First-principles data

## Li₃TaNb₂Co₃Al₃ in No. 1
DFT-PBEsol results
arithmetic mean of the Voigt and Reuss shear moduli: 81.15 GPa
polycrystalline Young's modulus (Hill): 202.0 GPa
highest Γ-point phonon frequency of the simulation cell: 531.1 cm⁻¹
E_rel (reference: Imm2 ordering, 100% unlike pairs): 160.7 meV/atom
Voigt-Reuss-Hill Poisson ratio ν_VRH: 0.245
vL (polycrystal): 5.979 km/s

## BaLuTe₂H in No. 123, on the lattice of BaLuTe2F
DFT-r2SCAN results
arithmetic mean of the Voigt and Reuss shear moduli: 25.39 GPa
polycrystalline Young's modulus (Hill): 62.81 GPa
elastic tensor component C11: 102.0 GPa
elastic tensor component C12: 24.68 GPa
elastic tensor component C13: 9.49 GPa

## BaCaTe₂ in No. 123
DFT-r2SCAN results
arithmetic mean of the Voigt and Reuss shear moduli: 20.60 GPa
polycrystalline Young's modulus (Hill): 51.67 GPa
elastic tensor component C11: 61.25 GPa
elastic tensor component C12: 32.41 GPa
elastic tensor component C13: 11.91 GPa

## Li₂CdPbO₄ in No. 74, Imma order with 62% unlike pairs
SevenNet-l3i5 (machine-learned potential) results
arithmetic mean of the Voigt and Reuss shear moduli: 49.44 GPa
polycrystalline Young's modulus (Hill): 126.2 GPa
highest Γ-point phonon frequency of the simulation cell: 429.4 cm⁻¹
ΔE relative to the P2/m configuration: 88.58 meV/atom
Voigt-Reuss-Hill Poisson ratio ν_VRH: 0.276
vL (polycrystal): 4.810 km/s

## MnNi2Ga3 in P4/mmm
MACE-MPA-0 (machine-learned potential) results
remark: not the ground state
arithmetic mean of the Voigt and Reuss shear moduli: 33.26 GPa
polycrystalline Young's modulus (Hill): 91.53 GPa
elastic tensor component C11: 153.3 GPa
elastic tensor component C12: 102.4 GPa
elastic tensor component C13: 119.5 GPa
elastic tensor component C33: 124.2 GPa

## Ca₂MnBiO₆ in No. 12
MACE-MPA-0 (machine-learned potential) results
arithmetic mean of the Voigt and Reuss shear moduli: 53.53 GPa
polycrystalline Young's modulus (Hill): 138.6 GPa
Voigt-Reuss-Hill Poisson ratio ν_VRH: 0.294
vL (polycrystal): 5.738 km/s
vt (polycrystal): 3.097 km/s
θD from elastic constants: 436.6 K

## La2PdZnSb2O2 in P-4m2
MACE-MPA-0 (machine-learned potential) results
arithmetic mean of the Voigt and Reuss shear moduli: 29.67 GPa
polycrystalline Young's modulus (Hill): 79.13 GPa
elastic tensor component C11: 120.1 GPa
elastic tensor component C12: 63.71 GPa
elastic tensor component C13: 62.64 GPa
elastic tensor component C33: 98.78 GPa

## GeSi₄C₅ in No. 156, on the lattice of SnSi4C5
DFT-r2SCAN results
arithmetic mean of the Voigt and Reuss shear moduli: 175.9 GPa
polycrystalline Young's modulus (Hill): 388.6 GPa
elastic tensor component C11: 426.6 GPa
elastic tensor component C12: 55.12 GPa
elastic tensor component C13: 16.08 GPa

## Sc₂Ni₂Se₇ in No. 227
PET-OMAD-S (machine-learned potential) results
arithmetic mean of the Voigt and Reuss shear moduli: 26.06 GPa
polycrystalline Young's modulus (Hill): 71.33 GPa
elastic tensor component C11: 122.8 GPa
elastic tensor component C12: 74.34 GPa
elastic tensor component C44: 27.36 GPa
Voigt-Reuss-Hill Poisson ratio ν_VRH: 0.369

## HgGe2SnTe4 in Cmmm
PET-OMat-S (machine-learned potential) results
arithmetic mean of the Voigt and Reuss shear moduli: 18.74 GPa
polycrystalline Young's modulus (Hill): 49.26 GPa
Voigt-Reuss-Hill Poisson ratio ν_VRH: 0.314
vL (polycrystal): 3.156 km/s
vt (polycrystal): 1.643 km/s
θD from elastic constants: 177.9 K

## Sr₂CdSb₂ in No. 36
DFT-r2SCAN results
arithmetic mean of the Voigt and Reuss shear moduli: 20.30 GPa
polycrystalline Young's modulus (Hill): 50.83 GPa
Voigt-Reuss-Hill Poisson ratio ν_VRH: 0.252
vL (polycrystal): 3.443 km/s
vt (polycrystal): 1.982 km/s

## Cd₂PbSiBi₄ in No. 121
PET-OMat-S (machine-learned potential) results
arithmetic mean of the Voigt and Reuss shear moduli: 10.10 GPa
polycrystalline Young's modulus (Hill): 27.40 GPa
elastic tensor component C11: 41.67 GPa
elastic tensor component C12: 27.27 GPa
elastic tensor component C13: 27.92 GPa
elastic tensor component C33: 38.06 GPa

## MnAu₃Cu in No. 15
SevenNet-0 (machine-learned potential) results
remark: doubtful: it relaxed to a cell whose proportions differ from the given one's by over 8%
arithmetic mean of the Voigt and Reuss shear moduli: 12.53 GPa
polycrystalline Young's modulus (Hill): 36.16 GPa
Voigt-Reuss-Hill Poisson ratio ν_VRH: 0.443
vL (polycrystal): 2.906 km/s
vt (polycrystal): 0.931 km/s
θD from elastic constants: 124.5 K

## Ag₂CdZrSSe₃ in No. 38
MACE-MPA-0 (machine-learned potential) results
arithmetic mean of the Voigt and Reuss shear moduli: 6.78 GPa
polycrystalline Young's modulus (Hill): 18.75 GPa
Voigt-Reuss-Hill Poisson ratio ν_VRH: 0.383
vL (polycrystal): 2.687 km/s
vt (polycrystal): 1.171 km/s
θD from elastic constants: 128.3 K

## Cs₄RbKAs₂ in No. 187
PET-MAD-S 1.6 (machine-learned potential) results
arithmetic mean of the Voigt and Reuss shear moduli: 5.77 GPa
polycrystalline Young's modulus (Hill): 14.91 GPa
elastic tensor component C11: 19.37 GPa
elastic tensor component C12: 10.40 GPa
elastic tensor component C13: 6.11 GPa
elastic tensor component C33: 24.07 GPa

## PtPd₁₅ in No. 187
EAM (force field) results
arithmetic mean of the Voigt and Reuss shear moduli: 51.98 GPa
polycrystalline Young's modulus (Hill): 143.1 GPa
elastic tensor component C11: 281.6 GPa
elastic tensor component C12: 170.6 GPa
elastic tensor component C13: 132.6 GPa
elastic tensor component C33: 299.9 GPa

## Ba₆AlBiSb in No. 174
SevenNet-0 (machine-learned potential) results
remark: doubtful: it relaxed to a cell whose proportions differ from the given one's by over 8%
arithmetic mean of the Voigt and Reuss shear moduli: 7.75 GPa
polycrystalline Young's modulus (Hill): 20.76 GPa
elastic tensor component C11: 32.34 GPa
elastic tensor component C12: 18.93 GPa
elastic tensor component C13: 16.23 GPa
elastic tensor component C33: 27.71 GPa

## GdKSe₂ in No. 166
MACE-MPA-0 (machine-learned potential) results
arithmetic mean of the Voigt and Reuss shear moduli: 21.27 GPa
polycrystalline Young's modulus (Hill): 52.37 GPa
elastic tensor component C11: 72.69 GPa
elastic tensor component C12: 17.21 GPa
elastic tensor component C13: 16.95 GPa
elastic tensor component C33: 49.42 GPa

## BaHSeI in No. 186, on the lattice of BaHSI
DFT-r2SCAN results
arithmetic mean of the Voigt and Reuss shear moduli: 4.31 GPa
polycrystalline Young's modulus (Hill): 12.10 GPa
elastic tensor component C11: 27.57 GPa
elastic tensor component C12: 25.14 GPa
elastic tensor component C13: 16.21 GPa

## LiCrS₂ in No. 12
PET-OMat-S (machine-learned potential) results
arithmetic mean of the Voigt and Reuss shear moduli: 37.35 GPa
polycrystalline Young's modulus (Hill): 92.81 GPa
highest Γ-point phonon frequency of the simulation cell: 349.2 cm⁻¹
Voigt-Reuss-Hill Poisson ratio ν_VRH: 0.242
vL (polycrystal): 5.839 km/s
vt (polycrystal): 3.404 km/s

## AlB₄N₅ in No. 119
GFN1-xTB (tight binding) results
arithmetic mean of the Voigt and Reuss shear moduli: 222.4 GPa
polycrystalline Young's modulus (Hill): 534.2 GPa
elastic tensor component C11: 669.8 GPa
elastic tensor component C12: 65.28 GPa
elastic tensor component C13: 165.0 GPa

## Cd₅Cu₃ in No. 107
PET-MAD-S 1.6 (machine-learned potential) results
arithmetic mean of the Voigt and Reuss shear moduli: 11.81 GPa
polycrystalline Young's modulus (Hill): 33.77 GPa
elastic tensor component C11: 129.2 GPa
elastic tensor component C12: 44.17 GPa
elastic tensor component C13: 77.85 GPa
elastic tensor component C33: 77.01 GPa

## Ti₅W₄Al in No. 123
SevenNet-l3i5 (machine-learned potential) results
arithmetic mean of the Voigt and Reuss shear moduli: 45.38 GPa
polycrystalline Young's modulus (Hill): 125.1 GPa
elastic tensor component C11: 230.0 GPa
elastic tensor component C12: 158.3 GPa
elastic tensor component C13: 144.0 GPa
elastic tensor component C33: 199.6 GPa

## Sr₈InN₄ in No. 166
PET-OMAD-S (machine-learned potential) results
arithmetic mean of the Voigt and Reuss shear moduli: 10.47 GPa
polycrystalline Young's modulus (Hill): 26.90 GPa
elastic tensor component C11: 60.82 GPa
elastic tensor component C12: 19.44 GPa
elastic tensor component C13: 7.11 GPa
elastic tensor component C33: 23.32 GPa